First-principles data

r²SCAN+rVV10 predicts that ScNbNi2Sn2 [I-42d] has a volume per atom of 18 Å³/atom.

r²SCAN+U gives the (131) facet of Mg5ZnO6 (magnesium zinc oxide) [C2/m] a specific surface energy of 1.1 J/m².

r²SCAN gives intermetallic Y3Cu2Al7 [R-3m] a shear modulus of elasticity of 72 GPa and an elastic modulus of 172 GPa.

r²SCAN gives intermetallic TaPd2 [Immm] a bulk modulus B of 224 GPa.